Calculated properties

ScH2 on β-Ga2O3(001) / r2SCAN with HSE06 band edges (remark: this method failed its lab check) / Schottky barrier Φ_n: -0.19 eV / Schottky barrier Φ_p: 4.37 eV
WGe2/CdSe(0001) / r²SCAN / interfacial energy: 1.00 J m-2